Compound & Case & Theory & Remark & Isotropic hyperfine interaction with the ²⁹Si nucleus [MHz] & Silicon-29 dipolar hyperfine coupling constant (A∥ − A$_{iso}$)/2 [MHz] \\
\hline
diamond cubic Si & defect pair of B at a substitutional site and a Co interstitial, charge 0, spin 1, about C3v symmetry, nucleus: Si with 4 Si at 2.35 to 2.36 Å, 4.54 Å from the atom with the most spin, mean of 3 alike & PBEsol on HSE06 geometries & the isotropic part lacks core polarization & -3.28 & -0.71 \\